Within RPBE, Cu9 Ga2 Ir1 Ni2 Pt2(21-2) (P2/m) is found to have an adsorption energy of H by RPBE of -0.58 eV, an adsorption energy of CH3 by RPBE of 0.60 eV and an adsorption energy of H less that of CH3 by RPBE of -1.18 eV.

Within RPBE, Cu1 Rh1 Sb2 Zn2 (I-42d) (remark: relaxed again to a volume 8% larger than its try's) is found to have an adsorption energy of H by RPBE of -0.08 eV.

Within RPBE, the (111) surface of Fe3CoB4 (Pmm2) (slab: large) is found to have an adsorption energy of H by RPBE of -0.25 eV, an adsorption energy of N by RPBE of -0.16 eV and an adsorption energy of H less that of N by RPBE of -0.09 eV.

Ge1 Mn8(110) (I4/mmm) (slab: large) was studied in RPBE (remark: relaxed again to a c axis 7% shorter than its try's), where its adsorption energy of H by RPBE equals -0.53 eV, its adsorption energy of N by RPBE equals -1.90 eV and its adsorption energy of H less that of N by RPBE equals 1.37 eV.

Ni3Ti-type HfPd3(0001) (slab: large) was studied in RPBE, where its adsorption energy of H by RPBE equals -0.56 eV, its adsorption energy of CO by RPBE equals -1.19 eV and its adsorption energy of H less that of CO by RPBE equals 0.63 eV.

Within RPBE, Ge1 Pb1 Pd1(100) (P2_13) is found to have an adsorption energy of H by RPBE of 0.25 eV.

ordered V4Ge0.5Si4.5As3(001) (Pmm2) was studied in RPBE, where its adsorption energy of H by RPBE equals -0.12 eV, its adsorption energy of S by RPBE equals -0.88 eV and its adsorption energy of H less that of S by RPBE equals 0.76 eV.

Within RPBE, Ni1 Sr2(0001) (P-3m1) (slab: large) is found to have an adsorption energy of H by RPBE of -0.63 eV, an adsorption energy of CO by RPBE of -0.78 eV and an adsorption energy of H less that of CO by RPBE of 0.15 eV.